Computed values

Task: estimate the DD-PBE0 on HSE06 geometries result for an interstitial Cu atom complexed with an Y substitutional on Hf in m-HfO2 (charge -1, spin 1/2, about C1 symmetry, nucleus: O with 4 Hf at 2.10 to 2.32 Å and 1 Cu at 2.19 Å, 2.19 Å from the atom with the most spin) (remark: this charge is never the stable one).
Answer: isotropic ¹⁷O hyperfine coupling a -52.5 MHz, axial ¹⁷O hyperfine coupling b (A∥ = a + 2b) -10.6 MHz, quadrupole coupling eQVzz/h of ¹⁷O 1.35 MHz and net spin on the atom (in its Voronoi cell) 0.075 electrons

Task: estimate the HSE result for a Mn substitutional on Zr in monoclinic ZrO2 in P2_1/c (charge -2, spin 5/2, about C1 symmetry, nucleus: O with 2 Zr at 1.98 to 2.01 Å and 1 Mn at 2.24 Å, 2.24 Å from the atom with the most spin).
Answer: isotropic ¹⁷O hyperfine coupling a -6.65 MHz, axial ¹⁷O hyperfine coupling b (A∥ = a + 2b) -1.30 MHz, quadrupole coupling eQVzz/h of ¹⁷O 0.61 MHz, field-gradient asymmetry η 0.71, net spin on the atom (in its Voronoi cell) 0.042 electrons and net s spin on the atom (in its PAW sphere) 0.004 electrons